DFT results

compound, space group, system, theory, remark, result
isolated system of one neutral selenium atom and one neutral iodine atom, -, lowest electronic state found, scalar-relativistic r2SCAN, -, energy of the next electron configuration found above the lowest (0.3 Å apart) 0.14 eV; energy of the next electron configuration found above the lowest (0.35 Å apart) 0.27 eV; energy of the next electron configuration found above the lowest (0.4 Å apart) 0.82 eV; energy of the next electron configuration found above the lowest (0.6 Å apart) 0.41 eV; energy of the next electron configuration found above the lowest (0.7 Å apart) 0.29 eV; energy of the next electron configuration found above the lowest (0.8 Å apart) 0.76 eV
gas-phase ion-pair dissociation e⁻ + RuOCl₃ → RuCl₃⁺ + O⁻ + e⁻, -, -, CCSD(T)//ωB97X-D3(BJ), not checked against measurements; some of this molecule's thresholds have a large triples correction, thermochemical threshold energy at 0 K 12.37 eV
the reaction AlH(CH3)2F* → AlH(CH3)2* + F* on Al-terminated Al3Ta(110), -, -, harmonic transition-state theory on r2SCAN+rVV10//rev-vdW-DF2, the same calculation in rev-vdW-DF2 missed its lab check on barriers, "log10 of the forward rate constant in s⁻¹ (200 °C) 6.0; log10 of the forward rate constant in s⁻¹ (300 °C) 7.1; log10 of the forward rate constant in s⁻¹ (400 °C) 8.0; log10 of the backward rate constant in s⁻¹ (300 °C, per site at unit coverages) 9.3"
deprotonation of [GaF(H₂O)₅]²⁺ in water to give [GaF(OH)(H₂O)₄]⁺ and H⁺, -, -, ωB97M-V/SMD//B3LYP-D4 with 12 explicit outer waters plus a DLPNO-CCSD(T) correction found without them, the same calculation in ωB97M-V/SMD missed its lab check; the method's mean absolute error on like measurements is 1.9 log units, pKa at 25 °C 3.8
"dried amorphous SiO2, with strained, exposed Si and 1.4 free OH per nm²", -, "F atom (in ClF; bonded to Cl) of reacted ClF3 (split into ClFO (with O from the slab, with no bond to the surface) and 2 × F (on Si)), coverage 0.69 per nm²", r2SCAN+rVV10, "one small patch, and a learned potential made the glass; the surface is metastable, as it has a lower form; other products may be lower", bond length F-Cl 1.69 Å; height above the adsorbate-free surface's top heavy atom 1.5 Å
pristine (100) surface of TiN, -, "bis(cyclopentadienyl)ruthenium adsorbed on a full inhibitor layer of aniline (bound by aniline → C6H6N* + ½ H2; 4.5 per nm²), less one molecule per cell,, 1.78 nm² cell", transition-state theory on optB88-vdW//r2SCAN+rVV10, not checked against measurements; with estimated vibrations, Arrhenius activation energy of molecular desorption (250 °C) 1.39 eV; log10 of the rate constant of molecular desorption in s⁻¹ (150 °C) -0.3; log10 of the rate constant of molecular desorption in s⁻¹ (250 °C) 2.9; log10 of the rate constant of molecular desorption in s⁻¹ (350 °C) 5.0
product complex for the gas-phase protonolysis reaction WOF₄ + HCl → WOClF₃ + HF, -, singlet, ωB97X-D3(BJ), -, W-F distance (bond that the reaction breaks) 2.50 Å; W-F Mayer bond order (bond that the reaction breaks) 0.17; H-Cl distance (bond that the reaction breaks) 2.60 Å; H-Cl Mayer bond order (bond that the reaction breaks) 0.03; W-Cl distance (bond that the reaction forms) 2.31 Å; W-Cl Mayer bond order (bond that the reaction forms) 1.02
TiO₂ in its anatase form, -, "(100) film at -0.5% biaxial strain, space group Imma, the ideal anatase cell's axes", DFT (LDA), the same calculation in PBEsol on the r2SCAN+rVV10 structure missed its lab check, optical permittivity along a 6.85; optical permittivity along b 6.96; optical permittivity along c 6.27
InGaZnO4, P2/m, "vacancy of Ga next to a vacancy of O, with its cations ordered, on the O site with 2 Ga + 2 Zn neighbours at a mean 1.99 Å, net spin 1 μB at charge +2 and 2 μB at charge +1, in a metastable form at charge +2", HISS, may be a broken-symmetry spin state; one charge is never the lowest (negative U); such values missed their lab check, "relaxation energy (charge +2, from the geometry of charge +1) 1.20 eV; Huang Rhys factor (charge +2, from the geometry of charge +1) 37; effective phonon energy (charge +2, along the +2/+1 configuration coordinate) 28 meV; relaxation energy (charge +1, from the geometry of charge +2) 1.28 eV; Huang Rhys factor (charge +1, from the geometry of charge +2) 36; effective phonon energy (charge +1, along the +2/+1 configuration coordinate) 32 meV"
reaction PtCl₂(CO)₂* → PtCl₂(CO)* + CO* on Si-terminated PtSi(011) (axes b < a < c), -, -, harmonic transition-state theory on optB88-vdW//rev-vdW-DF2, "the same calculation in rev-vdW-DF2 missed its lab check on barriers; it probably has a faster way to split; only an estimate, as no saddle converged", "log10 of the backward rate constant in s⁻¹ (300 °C, per site at unit coverages) 7.7; log10 of the reaction probability per collision from the gas (300 °C) 0.0"
baddeleyite-type HfO₂, -, "point defect Cᵢ, net spin 1 μB at charge -3 and 0 μB at charge -4, in a metastable form at charge -3", DD-r2SCAN, one charge is never the lowest (negative U); the same atoms are lower as another defect; an unsure charge correction; the host also self-traps holes; such values missed their lab check, emission width at 0 K (hole capture at charge -4) 0.48 eV
4H-SiC, P6₃mc, "(F_C–P_C) defect complex, 4H polytype, charge 0, on the C site with 4 Si at 1.89 Å", DFT (r2SCAN), -, "Bader charge of Si (one atom 1.6 Å from the defect's centre) 1.75 e; Bader charge of Si (one atom 2.4 Å from the defect's centre) 2.68 e; Bader charge of C (one atom 2.5 Å from the defect's centre) -2.76 e; Bader charge of Si (one atom 2.5 Å from the defect's centre, the lower in value of 2 sorts there) 1.85 e; Bader charge of Si (one atom 2.5 Å from the defect's centre, the higher in value of 2 sorts there) 2.87 e; Bader charge of C (one atom 2.7 Å from the defect's centre) -2.65 e"
interstitial N atom in the subsurface layers of the Al/Sc-terminated Al₃Sc(111) slab, -, "the most weakly bound atom of an adsorbed layer of 4.6 N atoms/nm² (4 per cell), with the others left on the surface, most stable site up to 2.15 Å deep", rev-vdW-DF2, -, "largest displacement of a host atom (in the cell, from all its N atoms together) 0.97 Å; strain energy of the host lattice (in the cell, from all its N atoms together) 1.21 eV"
gas-phase dissociative ionization e⁻ + ZnMe(hmds) → Zn(hmds) + CH3⁺ + 2 e⁻, -, hmds: bis(trimethylsilyl)amido, ωB97M-V//ωB97X-D3(BJ), not checked against measurements, thermochemical threshold energy at 0 K 13.04 eV
cubic ZnS, F4̄3m, "shear displacement of 1/2[11̄0] across the (111) slip plane, in the shuffle set, with 10×10²⁰ free electrons per cm³", HSE06 on r2SCAN geometries, not checked against measurements, unstable stacking fault energy (also relaxed sideways) 679 mJ/m²
molybdenite (MoS₂), P6₃/mmc, "(C_S–Ti_Mo) defect complex, 2H polytype, at the measured lattice, charge -1, Cs symmetry, local vibrational mode: the highest of 3", DFT (r2SCAN), -, harmonic wavenumber 651 cm-1; harmonic wavenumber (¹³C in place of ¹²C at the defect's C) 629 cm-1
single Y atom on freestanding 1H-MoS₂ monolayer with an S divacancy formed by removing the top and bottom S atoms of one column, -, -, RPBE on r2SCAN+rVV10 geometries, not checked against measurements, barrier to pass through the sheet from where it lands 5.24 eV
amorphous In-Zn oxide (In:Zn = 1:3), -, "Zn atom (neighbours O at 1.91, 1.94 and 1.96 Å; nearest metal Zn at 2.97 Å; 2.37 Å from the defect) at an O vacancy (charge +1; the missing O was bonded to 4 Zn; nearest metals Zn at 1.9 Å, Zn at 2.1 Å, Zn at 2.3 Å, Zn at 2.4 Å and Zn at 3.4 Å)", DFT (r2SCAN), not checked against measurements; a learned potential made the glass; the structure isn't a minimum in HSE06; it may ionize in a larger cell; the isotropic part lacks core polarization; this form is never the stable one in HSE06, isotropic ⁶⁷Zn hyperfine coupling 19.7 MHz; principal ⁶⁷Zn hyperfine value (smallest in size) 17.2 MHz; principal ⁶⁷Zn hyperfine value (middle in size) 17.9 MHz; principal ⁶⁷Zn hyperfine value (largest in size) 24.1 MHz
"dissociative (e,2e) reaction of gas-phase TeCl₃ leading to neutral TeCl₂ and the Cl⁺ ion", -, -, ωB97M-V//ωB97X-D3(BJ), not checked against measurements, thermochemical threshold energy at 0 K 14.52 eV
hexagonal Zr₄Al₃, P6/mmm, V_ZrV_Al, RPBE, the same calculation in r2SCAN missed its lab check on diffusion in compounds, "migration barrier (in the basal plane) 1.47 eV; activation energy of diffusion, formation plus migration (in the basal plane, stoichiometric crystal at 300 °C) 5.27 eV; migration barrier counted from the lowest metastable state on its path (in the basal plane) 1.35 eV"
β-Si₃N₄ (101̄0) with surface densities of 4.5 nm⁻² for NH₂ and 4.5 nm⁻² for NH, -, "surface N atom (bonded to H and Si, and to Si of the adsorbate; accepting an H bond from N, donating an H bond to N; 0.1 Å above the adsorbate-free surface's top heavy atom) beside the adsorbed product of the step N-H* + SiMe3(NMe2) → N-SiMe3* + HNMe2, coverage 0.76 per nm²", r2SCAN on r2SCAN+rVV10 geometries, the product may have lower forms, "Bader charge of N (ground state) -2.01 e; Bader charge of N (with the core hole, counting its charge) -1.61 e"
ζ-Nb₂O₅, -, "point defect P_O, on the 4e site with 2 Nb neighbours at a mean 1.93 Å, with the pure elements as reservoirs", r2SCAN with HSE06 band edges, a lower state may be missing; an unsure finite-size correction; not checked against measurements, formation energy with Fermi level in mid gap -2.13 eV; most stable charge with Fermi level in mid gap 7 e
gas-phase electron-impact dissociative ionization e + CF₂BrCF₂Br → CF₂Br⁺ + CF₂Br + 2e, -, "parent molecule: 1,2-dibromotetrafluoroethane", ωB97M-V//ωB97X-D3(BJ), -, thermochemical threshold energy at 0 K 12.05 eV
rock salt HfC, -, r2SCAN structure, HSE06 + Boltzmann transport with a constant mean free path, the same calculation in r2SCAN missed its lab check; the mean Hall coefficient's sign depends on the scattering that is assumed, ordinary weak-field Hall coefficient at 295 K (negative if electron-like) -4.91 ×10⁻¹⁰ m³/C